- Rh (space group Fm-3m), cleavage through a sheet of Ru on Rh sites in the (111) plane, 4.0 Ru per nm² or 1 per 4 primitive cells of the plane, neutral cell, cut between atomic planes 2.19 Å apart: r2SCAN+rVV10 on r2SCAN geometries (remark: the same calculation in r2SCAN missed its lab check; may be of another magnetic state; r2SCAN probably overstates the clean faces' magnetism) change in relaxed work of separation per Ru atom (bulk-to-surface segregation energy, negative if embrittling) 0.25 eV, relative change in relaxed cleavage energy compared with the pristine crystal 3.0 %